Computed values

Crystal; Space group; Theory; DOS(EF) [per eV per atom]
BaAl2Sb2; R-3m; r2SCAN+rVV10; 0.028